| formula | space group | system | functional | remark | result | measured |
|---|---|---|---|---|---|---|
| zinc-blende CoN | - | under 6 GPa | AM05 | - | density of states within about 0.2 eV of the Fermi energy 0.687 states/eV per atom; average vF 5.164 10⁵ m/s | - |
| Ta2CAs | R3m | - | r²SCAN | - | V/N 14.1 Å^3/atom | - |
| Sr4Ga6O12Te | I-43m | - | PBEsol | - | lowest zone-centre optic mode frequency (negative when imaginary) -40.27 cm⁻¹; average high-frequency dielectric constant 3.357; mean long-wavelength refractive index 1.832; double refraction (ne − no) 0.000 | - |
| InGa2P2Sb | Imm2 | - | PBEsol | - | V/N 24.4 Å^3/atom | - |
| Zr2SSeTe2 | P3m1 | - | r²SCAN+D3(BJ) | - | crystallographic density Dx 5.550 g/cm^3; nearest-neighbor distance averaged over all atoms 2.735 Å; a-axis lattice constant 3.844 Å; mean distance between the Zr site and its first-shell neighbors 2.744 Å | - |
| cubic perovskite SrSiO3 | - | under 15 GPa | r²SCAN+D4 | - | static εr 14.4 | SrSiO3 (C2/c) at ambient pressure: static permittivity 7 (approximate value) |
| KNaAl2Po3Te | C2 | - | PBEsol | - | V/N 31.3 Å^3/atom | - |
| ScNiCuAl | F-43m | - | r²SCAN | without LO-TO splitting | top zone-centre optical mode 303 cm⁻¹ | - |
| Ti6Al2As | P-62m | - | PBEsol | - | B0 129 GPa | - |
| NiCu2In4 | R-3m | +3% equibiaxial strain in (0001) | PET-MAD-S 1.6 (machine-learned potential) | - | energy relative to the unstrained structure 9.729 meV per atom; mean biaxial stress (tension positive) 2.635 GPa | - |
| ZnSe | I4/m | - | HSE06 | - | ΔEf -0.76 eV/atom | ZnSe (F-43m): formation enthalpy -159.1 kJ/mol (298 K) |
| KLiS | P-6m2 | - | WC | - | B0 28 GPa | - |
| Al4SeS3Cl4 | P1 | - | HSE06+D3 | - | average distance between Se and its 3 nearest neighbours 2.418 Å | - |
| KAgC2 | P4/mmm | - | HSE06 | - | theoretical bandgap energy 3.32 eV | - |
| Na2ZnO2 | I4/mmm | - | PET-OMat-S (machine-learned potential) | without LO-TO splitting | top zone-centre optical mode 724 cm⁻¹ | - |
| AcHgO6I | P312 | +1.5% equibiaxial strain in (0001) | DD-PBE0+SOC | - | theoretical direct band gap 3.869 eV | - |